First-principles data

Pca2₁ Hf0.5Zr0.5O2 with 6.25% Ca on cation sites, compensated by vacancies on 3.12% of O sites, (001) film with εxx = εyy = +2% in the film plane, one quasirandom Hf15Zr15Ca2O62 supercell, monodomain, index 1 for the long axis, index 3 for the polarization direction relative to fluorite by GGA-PBEsol (remark: not checked against measurements) => stiffness coefficient C11 250 GPa, stiffness coefficient C22 331 GPa, stiffness coefficient C33 328 GPa, stiffness coefficient C23 105 GPa, stiffness coefficient C13 81 GPa, stiffness coefficient C12 80 GPa